When AlSc3N4 [Imm2, orthorhombic] is calculated with PET-OMAD-S (machine-learned potential) (remark: doubtful: the cell and its end members may not have kept one structure), the energy of mixing from AlN and ScN in the P63mc structure is 95.97 meV/atom.